| Formula | Symmetry | Method | Remark | Energy of mixing from SiTeI and GeTeI in the C2/m structure [meV/atom] |
|---|---|---|---|---|
| Si3GeTe4I4 | P1 | LDA | doubtful: it includes the strain energy of another functional's geometry | 1.849 |